- diamond cubic Si, Pd_Si: r2SCAN with HSE06 band edges (remark: unreliable, as a larger cell changes the relaxation energy greatly) mean phonon energy (hole capture at charge -1) 40 meV
- zinc-blende GeSi, Cr_Si: DD-RSH-CAM (remark: may be too deep; unreliable, as a larger cell changes the relaxation energy greatly; this method missed its lab check on levels) mean phonon energy (hole capture at charge -1) 25 meV